Simulation summary

orthorhombic Sn₁₀In₁₂Y₂PTe₂₃(010) surface in Imm2, orthorhombic; r²SCAN+rVV10; WF 4.45 eV
AlZrNbO6 in P321; r2SCAN meta-GGA; modulus of elasticity in shear 100 GPa; elastic modulus (E) 260 GPa
Li3TaSe4 in I-43m; the study of doping limits (r²SCAN, against HSE06's band edges); p-type doping limit above the VBM 0.29 eV; n-type doping limit (E_CBM − E_F) 0.57 eV; lower of the n-type and p-type doping limits 0.29 eV
tetragonal Ti₅C₄N in I4/m, tetragonal; r2SCAN meta-GGA; D_calc 5.01 g/cm^3; formation energy ΔE_cp relative to the most competing phases -8 meV/atom; E_coh 7.07 eV per atom; electronic DOS g(E_F) 0.19 per eV per atom